Simulation summary

compound; symmetry; system; method; result
SrPdZnSn2; P4/nmm; -; r2SCAN; "lattice parameter a 4.562 Å; lattice constant c 11.37 Å; density 6.973 g/cm^3; average nearest-neighbor distance ⟨d_NN⟩ 2.850 Å; min. internuclear distance 2.656 Å"
Ba2CaMg3; P4/mmm; Zr-on-Ca substitution, Zr doping level: 25%; HSE06; density of states N(E) averaged over approximately E_F ± 0.4 eV 0.801 states/eV per atom